Q: What does r2SCAN meta-GGA give for an In atom (neighbours O at 2.08, 2.12, 2.29 and 2.33 Å; nearest metal Ga at 3.09 Å; 3.02 Å from the defect) with the most spin in its sphere at an O vacancy holding one H (charge 0; as H on metal; the missing O was bonded to 1 In and 2 Ga; nearest metals Ga at 1.7 Å, Ga at 2.1 Å, In at 3.0 Å, Ga at 3.2 Å and Ga at 3.3 Å) in amorphous indium gallium zinc oxide with an atomic ratio of In:Ga:Zn = 1:4:1 (remark: a learned potential made the glass; it may ionize in a larger cell; this form is never the stable one in HSE06)?
A: The local s spin magnetization inside the PAW sphere is 0.221 electrons, the p component of the local spin magnetization in the PAW sphere is 0.077 electrons and the l = 2 spin population in the atom's PAW augmentation sphere is 0.001 electrons.

Task: estimate the r2SCAN meta-GGA result for a Ga atom (neighbours O at 1.89, 1.89 and 1.94 Å; nearest metal In at 2.99 Å; 1.88 Å from the defect) with the most spin in its sphere at an O vacancy holding one H (charge 0; as H on metal; the missing O was bonded to 2 In and 1 Ga; nearest metals Ga at 1.9 Å, In at 2.3 Å, Zn at 2.7 Å, In at 2.7 Å and In at 3.6 Å) in a-InGaZnO4 model prepared by cooling at 270 K/ps (remark: a learned potential made the glass; it may ionize in a larger cell; this form is never the stable one in HSE06).
Answer: local s spin magnetization inside the PAW sphere 0.208 electrons, p component of the local spin magnetization in the PAW sphere 0.134 electrons and l = 2 spin population in the atom's PAW augmentation sphere -0.006 electrons

Q: What does LAK on r2SCAN geometries give for a Zn atom (neighbours O at 1.92, 1.94, 1.98 and 2.21 Å; nearest metal Zn at 2.82 Å; 5.4 Å from the defect) at an O vacancy holding one H (charge 0; as H on metal; the missing O was bonded to 4 Zn; nearest metals Zn at 1.9 Å, Zn at 2.0 Å, Zn at 2.1 Å, Zn at 2.4 Å and Zn at 3.6 Å) in a-GaZnO (Ga:Zn = 1:5) (remark: a learned potential made the glass; this form is never the stable one in HSE06)?
A: The local s spin magnetization inside the PAW sphere is 0.003 electrons, the p component of the local spin magnetization in the PAW sphere is 0.002 electrons and the l = 2 spin population in the atom's PAW augmentation sphere is 0.001 electrons.

Task: estimate the HSE06 on r2SCAN geometries result for a Ga atom (neighbours O at 1.89, 1.96 and 2.20 Å; H at 1.79 Å; nearest metal Ga at 2.83 Å; 1.79 Å from the defect) with the most spin in its sphere at an O vacancy holding one H (charge 0; as H on metal; the missing O was bonded to 1 In, 1 Ga and 1 Zn; nearest metals In at 2.0 Å, Zn at 2.2 Å, Ga at 2.4 Å, Zn at 3.1 Å and Zn at 3.2 Å) in amorphous In-Ga-Zn oxide (In:Ga:Zn = 1:1:2) (remark: a learned potential made the glass; it may ionize in a larger cell; this form is never the stable one in HSE06).
Answer: local s spin magnetization inside the PAW sphere 0.190 electrons, p component of the local spin magnetization in the PAW sphere 0.083 electrons and l = 2 spin population in the atom's PAW augmentation sphere 0.000 electrons